{"formula": "monoclinic Ra₃As₂S₈", "sg": "C2/c", "xc": "r2SCAN", "r2SCAN electronic dielectric constant": 4.70}
{"formula": "cubic CsSrCl₃", "sg": "Pm-3m", "xc": "r2SCAN", "r2SCAN electronic dielectric constant": 2.48}